First-principles data

CCHC(O)CHCCHC adsorbed on the Ru(0001) surface by r2SCAN+rVV10//rev-vdW-DF2 (remark: the same calculation in rev-vdW-DF2 missed its lab check) => formation energy referenced to gas-phase CH4, H2O and H2 7.28 eV
Cu (Fm-3m), Ni on Cu's site next to a vacancy of Cu, in the lowest form on its migration path by r2SCAN (remark: a rival form or path lies close; the same calculation in PBEsol missed its lab check) => defect relaxation volume -5.2 Å³